Computed values

1. β-InSe in P6₃/mmc, #194, +0.5% uniaxial deformation along [112̄0]: HSE06+D3 V/N 30 Å^3/atom
2. MgV₂S₆ in C2/m, #12: DFT-r2SCAN V/N 23 Å^3/atom
3. Mg3Ga in I4/mmm: DFT-r2SCAN V/N 20 Å^3/atom
4. CoNi₃Fe₂ in P2/m, #10: DFT-PBEsol V/N 11 Å^3/atom
5. Mg₂ZrZn₆ in P6/mmm, #191: BEEF-vdW V/N 17 Å^3/atom
6. GaB₂P₂Sb in P3m1, #156, external pressure of 10 GPa: DFT-r2SCAN V/N 15 Å^3/atom
7. ordered Hf₀.₅Zr₀.₅SeTe in P3̄m1, #164: vdW-DF3-opt1 V/N 27 Å^3/atom
8. AuAlS₂ in C2/c, #15, biaxial ε∥ = +1.5%, (001) plane: DFT-PBEsol V/N 19 Å^3/atom
9. KBa2SbO5 in Immm: SevenNet-l3i5 (machine-learned potential) V/N 18 Å^3/atom
10. ScGaAlN3 in P3m1, -1.5% biaxial strain in the (0001) plane: PET-MAD-S 1.6 (machine-learned potential) V/N 9 Å^3/atom
11. In₇PAs₆ in R3m, #160, external pressure of 4 GPa: HISS+SOC V/N 26 Å^3/atom
12. Pt2Zn2Ga in P-3m1: DFT-r2SCAN V/N 16 Å^3/atom
13. YScHf in I4mm, #107: MS-PBEl V/N 26 Å^3/atom
14. ordered In₀.₂₅Ga₀.₇₅P₀.₂₅Sb₀.₇₅ in Pmm2, #25: r²SCAN+D3(BJ) V/N 28 Å^3/atom
15. Ni₃In₂Bi in P6/mmm, #191: r²SCAN+rVV10 V/N 17 Å^3/atom
16. ZrAuAl in P6̄m2, #187: rev-vdW-DF2 V/N 19 Å^3/atom